DFT results

Si₆B₇P₇H₃₆ (P2, monoclinic) was studied in r2SCAN, where its magnetic moment equals 0.0 μB per atom. Within r2SCAN, dihafnium silicide (Hf₂Si) (I4/mcm, tetragonal) is found to have a magnetic moment of 0.0 μB per atom. SrCoPd (P2₁/m, monoclinic) was studied in r2SCAN (remark: the magnetic order is undecided), where its magnetic moment equals 0.6 μB per atom. CaB₂TeO₆ (Cc, monoclinic) was studied in r2SCAN, where its magnetic moment equals 0.0 μB per atom. Ni₂Pd₃ (I4/mmm, tetragonal) was studied in r2SCAN, where its magnetic moment equals 0.6 μB per atom. CuCrF8 (I4/m) was studied in r2SCAN+D4 (remark: the magnetic order is undecided), where its magnetic moment equals 0.1 μB per atom. manganese orthotellurate (Mn₃TeO₆) (R3, rhombohedral) was studied in r2SCAN+U (remark: the magnetic order is undecided), where its magnetic moment equals 0.5 μB per atom. Within r2SCAN, ReIr₇ (P4/mmm, tetragonal) is found to have a magnetic moment of 0.0 μB per atom. Within r2SCAN+rVV10, Ag2InSbO6 (P2/m) is found to have a magnetic moment of 0.0 μB per atom. Within r2SCAN, LaRhB (R3m, rhombohedral) is found to have a magnetic moment of 0.0 μB per atom. MnZn₂ (Fd3̄m, cubic) was studied in r2SCAN, where its magnetic moment equals 0.0 μB per atom. Within r2SCAN+rVV10, ZnSn₂SiO₅ (P2₁2₁2₁, orthorhombic) is found to have a magnetic moment of 0.0 μB per atom. Within r2SCAN+rVV10, BAsF₆ (P1, triclinic) is found to have a magnetic moment of 0.0 μB per atom. Mn4Fe (I4/m) was studied in r2SCAN, where its magnetic moment equals 0.0 μB per atom. Within r2SCAN+U+rVV10, Na₂VO(SO₄)₂ (Cc, monoclinic) (remark: the magnetic order is undecided) is found to have a magnetic moment of 0.0 μB per atom. Within r2SCAN, ZrTi₂Mo₁₈Se₂₄ (P1̄, triclinic) is found to have a magnetic moment of 0.0 μB per atom.